Crystal  Symmetry  System  Method  Remark  Result
bare amorphous HfO2  -  reaction HfCl4 → HfCl3* + Cl* (dissociative adsorption), 1.19 nm² cell  transition-state theory on RPBE//r2SCAN+rVV10  r2SCAN+rVV10 missed its lab check on barriers; a higher saddle may lie on the way; a lower path may exist; one patch of a glass that a learned potential made  log10(k$_f$/s⁻¹) at 100 °C starting from the adsorbed pre-reaction complex -5.8; log10(k$_f$/s⁻¹) at 200 °C starting from the adsorbed pre-reaction complex -2.0; log10(k$_f$/s⁻¹) at 300 °C starting from the adsorbed pre-reaction complex 0.6; log10(k$_f$/s⁻¹) at 400 °C starting from the adsorbed pre-reaction complex 2.3
aqueous conversion of [MoO2(C2HO4)(C2H2O4)(C2O4)]⁻ (distorted octahedral, singlet, ligand bound by 4 carboxyl O, protonated at carboxyl O ×3) to [MoO2(C2HO4)3(H2O)]⁻ (octahedral, singlet, ligand bound by 3 carboxyl O, protonated at carboxyl O ×3)  -  balanced by liquid water; ligand, in any protonation state: oxalate  ωB97M-V/SMD//B3LYP-D4 with no outer waters  not checked against measurements  ΔG⦵ at 25 °C 15.0 kJ/mol
Mo(110)-(2×1)-O, 0.5 ML O in threefold hollow sites  -  one impact of a neutral 50 eV Ar atom, polar angle 75° from the surface normal, flight line 1.77 Å from O 1.1 Å over the top and 0.94 Å from O 1.1 Å over the top, slab temperature 0 K, depth = distance below the highest host atom, negative if above  r2SCAN molecular dynamics  one trajectory, not a mean  distance of the incident particle from the nearest target atom 0.8 fs into the simulation 3.37 Å; distance of the incident particle from the nearest target atom 5 fs into the simulation 3.18 Å; distance of the incident particle from the nearest target atom 9.2 fs into the simulation 3.11 Å; distance of the incident particle from the nearest target atom 13.4 fs into the simulation 3.18 Å; distance of the incident particle from the nearest target atom 17.6 fs into the simulation 3.37 Å; distance of the incident particle from the nearest target atom 21.7 fs into the simulation 3.54 Å
pristine (100) face of MgO  -  ordered monolayer of the sulfonic acid C4H10O3S (R-SO3H → RSO3* + H*, R = butyl, H* on a surface anion), surface density 4.55 molecules per nm², 2 in each cell  rev-vdW-DF2  this kind of calculation missed its lab check; such changes were mostly too negative  work function shift ΔΦ on coating (vacuum-level step, excluding band bending) 1.32 eV
reaction Ru(C6H6)(chd)* → Ru(chd)* + C6H6* on Ru(10-15) precovered with 5.9 CO per nm²  -  1.69 nm² cell, chd: 1,3-cyclohexadiene  r2SCAN+rVV10//rev-vdW-DF2  the same calculation in rev-vdW-DF2 missed its lab check on clean surfaces' barriers; the barrier may be too high, as the path starts above the reactants' lowest state; any barrier to entering the layer is left out  energy of the activated complex relative to the reactant in the gas phase -3.94 eV
Nb diffusion along the coincidence interface of Cu(111) with β-Si3N4(0001)  -  matched at 9:1 surface cells, rotated by 0°, Si3N4 strained by -0.3% and -0.3%  r2SCAN meta-GGA  this method missed its lab check; an idealized interface  segregation energy, E$_{seg}$, with respect to the most stable bulk site in Cu (negative for attraction) -0.74 eV
NiCl adsorbed on Ni/Si-terminated NiSi(111) precovered with 2.6 Si per nm²  -  1.16 nm² cell  rev-vdW-DF2  -  d$_{min}$(Ni–Si), adsorbate Ni to surface Si 2.21 Å; d$_{min}$(Cl–Si), adsorbate Cl to surface Si 2.25 Å; length of the Ni–Cl bond in the adsorbed state 2.31 Å
polar o-HfO$_2$ co-doped on the cation sublattice with Mg (6.25%) and W (6.25%)  -  fully relaxed, one Hf$_{28}$Mg$_2$W$_2$O$_{64}$ SQS, lowest unconstrained polarization switching pathway found for 32 f.u.  HSE06 on r2SCAN+rVV10 geometries  -  calculated energy gap (at the transition state) 4.23 eV
SiH$_3$Cl(ad) → SiH$_3$(ad) + Cl(ad) on Co/Si-terminated CoSi(100) precovered with 13.7 × 10¹⁴ Si atoms/cm²  -  supercell area of 1.17 nm²  optB88-vdW//rev-vdW-DF2  the same calculation in rev-vdW-DF2 missed its lab check on clean surfaces' barriers; it binds differently on the clean surface  transition-state energy relative to that on the clean surface, both referenced to the gas phase 1.34 eV
the reaction Ir(cod)(Cp)* + O* → Ir(Cp)* + cyclo[CH(O)CH2CH2CHCHCH2CH2CH]* on Ir(211)  -  cod: 1,5-cyclooctadiene  harmonic transition-state theory on r2SCAN+rVV10//rev-vdW-DF2  the same calculation in rev-vdW-DF2 missed its lab check on barriers; the saddle is only one stage's, and another may be higher; the barrier may be far too high, as the path may not begin at the reactant's lowest pose; DFT didn't follow the whole path  log10 of the reverse rate coefficient in s⁻¹ per surface site at 300 °C, for unit coverages of the reacting species -25.4
rutile titanium(IV) oxide  -  palladium at the titanium position, charge -2, spin 1, about D2h symmetry, nucleus: O with 2 Ti at 1.86 Å and 1 Pd at 2.10 Å, 2.1 Å from the atom with the most spin, mean of 2 alike  HSE06 hybrid DFT  -  isotropic ¹⁷O HFCC -38.6 MHz; ¹⁷O anisotropic hfi parameter (A∥ − a)/2 -3.38 MHz; ¹⁷O NQCC -2.78 MHz; asymmetry of the EFG tensor 0.36; integrated spin magnetization in the atom's Voronoi volume 0.049 electrons; local s-channel spin population (PAW-sphere projection) 0.009 electrons
parallel bilayer of CdCl2 in AbC CaB stacking  -  stacking listed bottom to top, anions in uppercase  HSE06-D3(BJ) on r2SCAN+rVV10 geometries  not checked against measurements; sensitive to the layer spacing, which this method didn't relax  E − E(AbC AbC) 67.68 meV per unit cell
HfZrO4  Pc  La on Zr's site next to a vacancy of O, on the O site with 1 Hf + 2 Zr neighbours at a mean 2.11 Å, net spin 1 μB at charge +2 and 0 μB at charge +1  HSE06 hybrid DFT  the host itself traps this carrier about as well  (2+/+) level relative to the valence band maximum 0.45 eV; (2+/+) level's depth below the conduction band minimum 5.17 eV
bare wurtzite ZnO(10-10)  -  ordered monolayer of the carboxylic acid C12H24O2 (R-COOH → RCOO* + H*, R = undecyl, H* on a surface anion), 2.98 molecules per nm², 1 per cell  rev-vdW-DF2  not checked against measurements  reaction energy per molecule relative to the uncoated surface and gas-phase molecules (negative = favorable) -3.12 eV; areal reaction energy ΔE/A (uncoated surface and gas as reference, ΔE < 0 favorable) -9.3 eV/nm²
a single Ni adatom at an A step (with a square microfacet) of Ag(111)  -  -  transition-state theory on PBEsol with r2SCAN+rVV10's prefactor  the same calculation in r2SCAN+rVV10 missed its lab check on barriers; functionals disagree on its spin; only a scale, as the barrier is under 3 kT  per-path rate constant for adatom hopping on the terrace at 100 °C 1.6e+11 s⁻¹; per-path rate constant for adatom hopping on the terrace at 250 °C 3.3e+11 s⁻¹; per-path rate constant for adatom hopping on the terrace at 400 °C 4.9e+11 s⁻¹
hydroxyl-covered hexagonal La$_2$O$_3$(0001) bearing 10.0 OH groups per square nanometer  -  C atom (in C5H7O2; bonded to 3 H and C; one of 2 alike) of reacted acetylacetone (enol) (split into C5H7O2 (on La) and H (on O)), adsorbate coverage of 0.83 per nm²  PBEsol ΔSCF on r2SCAN+rVV10 geometries  not checked against measurements; one of several forms of this termination; the surface is metastable, as it has a lower form; other products may be lower; a little less sure, as it converged slowly  C 1s BE shift relative to the free Hacac molecule (C bonded to 3 H and C), 2-atom average -1.98 eV
HF$_2$⁻-mediated Si–O bond scission in the SiO$_2$ model cluster Si(OH)$_2$F-OSi(OH)$_3$ in water  -  with 2 extra explicit water molecules and 1 M etchant, via an associative route other than the lowest route identified  r2SCAN-D4/SMD//B3LYP-D4  this method missed its lab check  Gibbs free energy of activation ΔG‡ at 25 °C for the greatest climb from the reactants or any previously reached minimum 46.2 kJ/mol
KTaO$_3$ (potassium tantalum oxide)  Pm$\bar{3}$m  (100) cleavage, perovskite type, cubic phase  r2SCAN meta-GGA  this method missed its lab check; may depend on the slab's thickness; leaves out plastic flow and lattice trapping  lowest mode-I Griffith critical stress intensity K$_G$ among all crack-front directions 0.94 MPa m^0.5; ideally brittle (Griffith) mode I toughness, maximised over crack front orientation 0.95 MPa m^0.5
N-substituted 2H-MoS$_2$ (P63/mmc, 2.08% of S replaced, N_N = 7.7×10²⁰ cm⁻³)  -  layered bulk, q = 0 dopants in a periodic supercell, cell fixed at the host r2SCAN+rVV10 lattice, dopant site 3m  r2SCAN+rVV10  not checked against measurements  mean NN distance d$_{NN}$ of N 2.008 Å; N off-centering distance 0.57 Å; mean nearest-neighbour distance at the substitution site in the pristine host 2.405 Å
Pt in place of one Mo atom 1.2 Å below the Si-terminated hexagonal MoSi2(10-11) surface  -  -  rev-vdW-DF2  this method missed its lab check on pure metals  E$_{sub}$ (Pt replacing Mo, solid Pt and Mo as references) 0.08 eV; segregation energy relative to the equivalent site 4.6 Å below the surface (negative if this site is favored) -1.13 eV
w-Al$_{0.67}$Sc$_{0.33}$N(0001) capacitor (Pt(111) electrodes, shorted, V = 0)  -  8 cation planes thick, ordered alloy with zigzag chains of the rarer cation, fcc Pt strained to fit the film, abrupt single-domain model, polarized from bottom to top, with one added N atom in the bottom electrode, one per 55 Å², neutral cell, planes counted from the interface that the polarization points away from  r2SCAN+rVV10  not checked against measurements  out-of-plane polar cation–anion displacement δ$_z$ in cation plane 1 0.43 Å; out-of-plane polar cation–anion displacement δ$_z$ in cation plane 2 0.51 Å; out-of-plane polar cation–anion displacement δ$_z$ in cation plane 3 0.51 Å; out-of-plane polar cation–anion displacement δ$_z$ in cation plane 4 0.51 Å; out-of-plane polar cation–anion displacement δ$_z$ in cation plane 5 0.51 Å; out-of-plane polar cation–anion displacement δ$_z$ in cation plane 6 0.51 Å
a-InGaZnO (In:Ga:Zn = 5:1:6)  -  O atom (neighbours Zn at 1.97 Å (which has 5 O), Zn at 1.99 Å (5 O), Zn at 2.01 Å (5 O), In at 2.17 Å (5 O); 2.9 Å from the defect) at an O vacancy holding one H (charge 0; as H on metal; the missing O was bonded to 1 In, 1 Ga and 2 Zn; nearest metals Ga at 1.6 Å, In at 2.0 Å, Zn at 2.6 Å, Zn at 2.7 Å and Zn at 2.7 Å)  r2SCAN meta-GGA  a learned potential made the glass; it may ionize in a larger cell; this form is never the stable one in HSE06  l = 0 component of the spin population in the atom's PAW augmentation sphere 0.005 electrons; p contribution to the atom's net spin in its projector augmented-wave (PAW) sphere 0.055 electrons
amorphous SiO$_2$ surface carrying 4.1 × 10¹⁴ OH/cm²  -  band of the bend of OH bonded to Si (the highest in wavenumber of 3 such; one mode per cell) at the reacting site after the step O-H* + SiH3(NiPr2) → O-SiH3* + HNiPr2, 1.5 nm² surface cell  rev-vdW-DF2  not checked against measurements; one small patch, and a learned potential made the glass; the product may have lower forms  infrared intensity I$_⊥$ (per cell, field perpendicular to the surface plane) 18 km/mol
the aqueous cleavage of the Ge-H bond of GeH(SiH3)2-H (a cluster model of SiGe) by water (helped by NH3)  -  3 further explicit waters, etchant at 1 mol/L, direct path with no adduct  LC-ωPBE-D3(BJ)/SMD//B3LYP-D4  this method missed its lab check; the change with temperature is unreliable; ωB97M-V's barriers for Ge and SiGe are far above those from measured etch rates  log10 of the pseudo-first-order Eyring rate constant per bond in s⁻¹ at 80 °C and 1 mol/L etchant -10.0